DFT results

| crystal | space group | case | method | remark | result |
|---|---|---|---|---|---|
| orthorhombic ordered Zr0.5Ti0.5Si2 (010) | No. 38 | film 7.1 angstroms in thickness | LDA | - | surface formation energy 2.23 J m⁻² |
| Ni2Zn2SbAs | P4mm | Ga substituting for As, 1 in 4 | PBEsol | - | electronic density of states near the Fermi level (within about 0.4 eV) 0.374 states/eV per atom |
| WSSe | P-3m1 | sheet, 4 layers | PBE+D3(BJ) | - | electron band mass 0.54 m0 |
| rhombohedral sodium indate (NaInO2) | No. 166 | (10-10) facet, film 5.7 angstroms in thickness | HSE06@PBE | - | electron affinity 4.98 eV |
| MnP-type PdSi | Pnma | (001) surface, 6.1 Å film | PBE | doubtful: it includes the strain energy of another functional's geometry | surface formation energy 1.53 J m⁻² |
| ullmannite-type PdSbS (001) | - | film 12.5 angstroms in thickness | PBE | - | ionization potential (IP) 4.81 eV |
| monoclinic VTi2HfO8 | No. 3 | - | PET-OMat-S (machine-learned potential) | - | volume per atom 12.3 Å³/atom |
| monoclinic ordered TiSi0.5Ge0.5 | No. 10 | ε_biaxial = +1.5%, strain plane (001) in the ordered-cell basis | LDA | - | electronic density of states near the Fermi level (within about 0.4 eV) 0.638 states/eV per atom |
| hexagonal ordered Ta0.5Nb0.5N | No. 174 | nitrogen-site hydrogen, substituted fraction x = 1/18 | PBEsol | - | electronic density of states near the Fermi level (within about 0.4 eV) 0.195 states/eV per atom |
| Au2Pb | Fd-3m | Sb substituting for Pb, 1 in 8 | r2SCAN | doubtful | energy of substitution 0.26 eV |
| AlBN2 | Cm | C substituting for N (4-fold site), 1 in 16 | LAK | doubtful: it includes the strain energy of another functional's geometry | energy of substitution 3.83 eV |
| monoclinic TaAsP (100) | No. 12 | film 4.0 angstroms in thickness | PBEsol | - | surface formation energy 1.35 J m⁻² |
| Heusler Ni2MnSb (110) | - | film 4.2 angstroms in thickness | WC | - | electronic density of states near the Fermi level (within about 0.2 eV) 0.770 states/eV per atom; near-E_F spin polarization -18.36 %; maximum site-projected spin moment 3.710 μ_B |
| hexagonal hafnium carbide (HfC) | No. 186 | carbon-site phosphorus (site 2 of 2), substituted fraction x = 1/16 | r2SCAN+D3(BJ)-ATM+SOC | doubtful: it includes the strain energy of another functional's geometry | energy of substitution 0.29 eV |
| orthorhombic AlGaAsSb | No. 25 | gallium-site mercury, substituted fraction x = 1/8 | revPBE+D3(BJ) | doubtful: it includes the strain energy of another functional's geometry | energy of substitution 1.19 eV |
| monoclinic Al2Ga3ScN6 | No. 8 | - | PBEsol | - | compression modulus 182 GPa |
| orthorhombic ordered In0.5Ga0.5N | No. 31 | nitrogen-site sulfur (next to 3 Ga and 1 In), 25% S substitution | PBE | - | a 3.556 angstrom; b lattice parameter 6.207 angstrom; c lattice constant 5.965 angstrom; average bond length at the dopant site (4 nearest neighbors) 2.465 angstrom; change in cell volume per atom 19.29 % |
| monoclinic GaIn2Se3 | No. 8 | 2D sheet, layer count 1 | HSE06@PBE | - | ionization potential (IP) 6.28 eV |
| tetragonal Mn2DySi2 | No. 139 | - | PBEsol | - | electronic density of states near the Fermi level (within about 0.2 eV) 1.693 states/eV per atom; near-E_F spin polarization -72.32 %; maximum site-projected spin moment 4.757 μ_B |
| moncheite (platinum ditelluride) | - | (10-10) facet, film 7.0 angstroms in thickness | PBEsol | - | avg. NN distance r_NN 2.631 angstrom; distance between the top and bottom atomic planes of the slab 5.397 angstrom; minimum distance between any two atoms 2.628 angstrom |
| ZrSi2 | Fddd | neutral Zr vacancy, 36-atom cell, Si-rich | r2SCAN | - | energy of formation 3.18 eV |
| monoclinic Ga2AlInAsPSb2 | No. 8 | - | SevenNet-l3i5 (machine-learned potential) | - | volume per atom 27.1 Å³/atom |
| BaCuRuAs2 | I-4m2 | Ca substituting for Ba, 1 in 5 | rSCAN | - | electronic density of states near the Fermi level (within about 0.4 eV) 0.713 states/eV per atom |
| orthorhombic Sn7La3 | No. 65 | tin-site indium (site 2 of 4), 14.3% In substitution | PBEsol | - | electronic density of states near the Fermi level (within about 0.4 eV) 0.571 states/eV per atom |